- K₄Ga₃BC₄ in #44: HSE06 hybrid DFT (remark: doubtful: the cell and its end members may not have kept one structure) excess enthalpy over a mechanical mixture of P63/mmc KBC and P63/mmc KGaC 123.2 meV per atom